First-principles data

Crystal, Space group, Case, experimental value, Method, Remark, Result
IrN2, P21/c, -2.4% uniaxial strain along [010], -, DFT-PBEsol, -, computed VBM–CBM gap 0.3 eV
Zr4AuGe, I422, -, -, r²SCAN+SOC, -, formation energy -0.6 eV per atom
AlGeP, #160, -, -, DFT-PBEsol, -, orientationally averaged effective hole mass (harmonic average) 0.169 m_e; G_VRH 46.33 GPa; Hill-averaged Young's modulus 116.4 GPa; elastic constant C11 148.5 GPa; elastic constant C12 51.49 GPa
Mg₃BN₃, #123, +1.2% axial strain in the [001] direction, -, DFT (LDA), -, computed lowest direct bandgap 0.600 eV
ZrS₂, #166, at 1.5 GPa, ZrS2 (P-3m1) at ambient pressure: band gap = 1.82 eV, HSE06+D3(BJ), -, computed VBM–CBM gap 1.0 eV
CdGeAsSb, #9, "(100)-plane biaxial strain: +2%, cell clamped out of plane", -, PET-OMat-S (machine-learned potential), without LO-TO splitting, highest optical phonon frequency at Γ 221 cm⁻¹
AgScSr₂F₈, #139, -, -, r²SCAN+D3(BJ)-ATM, -, formation energy -3.7 eV per atom
In5P2AsSb2, R3m, -, -, DFT-PBEsol, -, lowest zone-center optical phonon frequency (negative if imaginary) 25.71 cm⁻¹
GeSe₂O₆, #14, (100) in-plane biaxial strain of -1%, -, DFT-PBEsol, without LO-TO splitting, highest optical phonon frequency at Γ 811 cm⁻¹
orthorhombic perovskite ScLaO₃, -, (001) in-plane biaxial strain of -0.8%, unstrained ScLaO3 (Pnma): static permittivity = 30 (298 K), DFT-r2SCAN, -, static dielectric constant ε0 29
WSc₂C₂, #15, -, -, DFT-r2SCAN, -, volume per atom 14 Å3/atom
ThCdF₆, #225, -, -, DFT-HSE06, without LO-TO splitting, highest optical phonon frequency at Γ 587 cm⁻¹
AlAgScLi, #216, -, -, MACE-MPA-0 (machine-learned potential), -, formation energy -0.3 eV per atom
Ag₂SiS₂Te, #44, -, -, DFT-r2SCAN, -, orientationally averaged effective hole mass (harmonic average) 0.344 m_e
HgNaSbS₄, #82, -, -, evGW0@r²SCAN, -, computed VBM–CBM gap 3.3 eV
SnInSb, #186, +1.2% axial strain in the [0001] direction, -, HSEsol+SOC, -, density of electronic states g(E) within roughly 0.2 eV on either side of the Fermi level 0.343 states/eV per atom; total energy per atom referenced to zero strain 0.739 meV/atom; uniaxial stress σ (positive in tension) 0.714 GPa